First-principles data

hybrid DFT (HSE06) predicts that Sc_Si–O_i in 4H-SiC (P63mc, No. 186) (4H polytype, charge 0, spin 1/2, on the quasi-cubic site of Si, about Cs symmetry, nucleus: Si with 4 C at 1.83 to 1.88 Å, 1.83 Å from the atom with the most spin, mean of 2 alike) (remark: the isotropic part lacks core polarization) has an isotropic hyperfine constant a(²⁹Si) of 28.0 MHz and an A_dip(²⁹Si) (A∥ = A_iso + 2A_dip) of -0.77 MHz.